Within r²SCAN, P migration by the interstitial mechanism in RhSi (Pnma) (at rest P takes a site of Si and pushes that atom out) (remark: not checked against measurements; the lowest interstitial has a host atom off its site, which may take a high barrier to reach; in the undisturbed crystal it would dissolve less, bind to vacancies more strongly and perhaps move faster; one hop wasn't confirmed by a DFT saddle, so a barrier may be higher; reaching this path from the most stable site may cost more) is found to have an Em along [010] (no ZPE) of 1.03 eV and a ZPE-corrected diffusion barrier along [010] of 1.02 eV.